{"formula": "Zr_Ti defect 3.8 Å beneath the Si/Ti-terminated (0001) surface of Ti5Si3", "xc": "rev-vdW-DF2", "height of Zr above the clean surface's top atoms [Å]": -3.80, "displacement of Zr from the lattice site [Å]": 0.05, "distance from Zr to the nearest Ti [Å]": 2.63, "distance from Zr to the nearest Si [Å]": 2.68, "Bader charge of Zr [e]": 0.95, "largest displacement of a host atom [Å]": 0.12}